Calculations on Pb2Cd6Se4Te3S (Fmm2) with GGA-PBEsol (remark: doubtful: the cell and its end members may not have kept one structure) yield an enthalpy of mixing ΔH_mix from the Pmm2 end members PbCd₃Se₂Te₂ and PbCd₃Se₂S₂ of -3.747 meV/atom. With HSE06, we obtain for PbCd3Se2TeS (Fmm2) (remark: doubtful: the cell and its end members may not have kept one structure) an enthalpy of mixing ΔH_mix from the Pmm2 end members PbCd₃Se₂Te₂ and PbCd₃Se₂S₂ of -1.574 meV/atom. Calculations on Pb₂Cd₆Se₄TeS₃ (Fmm2, No. 42) with GGA-PBEsol (remark: doubtful: the cell and its end members may not have kept one structure) yield an enthalpy of mixing ΔH_mix from the Pmm2 end members PbCd₃Se₂Te₂ and PbCd₃Se₂S₂ of 0.768 meV/atom.